Computed values

rev-vdW-DF2 gives CH3CH2O adsorbed on Mo(110) precovered with 10.7 CO per nm² (1.12 nm² cell) a shortest O–Mo bond length between adsorbate and surface of 2.14 Å, a maximum C-H bond length within the adsorbate of 1.10 Å, an intramolecular C–C bond length of the adsorbed species of 1.50 Å and a C–O bond length in the adsorbate of 1.50 Å.